Calculated properties

At the r²SCAN level, Nb2Ge in I4/mcm shows a volume of 17 Å³ per atom. At the r2SCAN+rVV10 level, FeTaW6Se16 in Amm2 shows a volume of 21 Å³ per atom. At the r2SCAN, harmonic level, ordered BeGe0.5Si0.5N2 in I-42m shows a lowest zone-center optical phonon frequency from r2SCAN (imaginary modes shown as negative) of 314 cm⁻¹, a highest q = 0 phonon frequency from the analytic part of the r2SCAN dynamical matrix of 886 cm⁻¹, a lowest phonon frequency at cell-doubling wave vectors from r2SCAN (negative values denote imaginary modes) of 193 cm⁻¹, a largest-magnitude imaginary frequency in the r2SCAN phonon spectrum (shown as negative, 0 if none) of 0 cm⁻¹, a highest frequency in the r²SCAN phonon dispersion of 1016 cm⁻¹ and a r²SCAN mean phonon frequency of 591 cm⁻¹. According to revTPSS, TaGeSb in P4/nmm has a ρ of 11.05 g cm⁻³ and a total density of states (TDOS) at E_F of 0.30 per eV per atom. Experimentally, MgSiO3 (Pbca) has a formation enthalpy of -1548.9 kJ/mol, or -3.2107 eV/atom (enstatite, 298 K). At the r²SCAN level, MgSiO3 in Pbca shows a formation energy of -3.1 eV atom⁻¹. At the GGA-PBEsol level, the (0001) surface plane of Ta3AuC2 in P-3m1 shows a work function of 5.1 eV. According to r²SCAN, Pb3BiTe4 in Pm-3m has an incompressibility of 43 GPa. At the HSE06 without dispersion (on r2SCAN+rVV10's structures) level, WSi2N4 in R3m (scheme: MBD-FI, parts: layers) shows an exfoliation energy (HSE06, no vdW correction) of -4.1 meV Å⁻². At the r²SCAN level, ScTa40Sb8Se8 in P4/mmm shows a modulus of rigidity of 27 GPa and an elastic modulus of 73 GPa. At the r2SCAN+U level, Cu2VO3 in Pccm (remark: the magnetic order is undecided) shows a magnetic moment per atom of 0.2 μB/atom. According to r²SCAN, Nd2Ir2O7 pyrochlore has a modulus of rigidity of 72 GPa and an elastic modulus of 194 GPa. At the r²SCAN level, SrHf12S8 in P2/m shows an incompressibility of 105 GPa.